Calculated properties

With r2SCAN+rVV10, we obtain for the cubic ZrN (100)/tetragonal HgCdTe2 (001) [zincblende (100)] interface a shortest distance across of 2.87 Å and an interface dipole of -2.25 eV.
Calculations on an IrO2 (110) contact to 1L-GeS with r2SCAN+rVV10 (remark: the sheet didn't stay whole) yield a unrelaxed work of separation of 2.91 J/m², a spacing of 1.34 Å, a work function of the contact of 5.98 eV and a change of vacuum level on adding the sheet of -1.24 eV.
With r2SCAN+rVV10 with HSE06 band edges, we obtain for rock-salt LiF (100) with a face-centered cubic Ag (100) overlayer, lattice match 2 (remark: this method failed a lab check: a barrier's change between two metals on one substrate) an electron barrier of 6.00 eV and a hole barrier of 5.85 eV.
Calculations on a-Ca0.5Zr0.5O1.09N0.27 on top of 4H-SiC with dielectric-dependent PBE0 (remark: a learned potential made the glass) yield a computed insulator gap of 4.54 eV.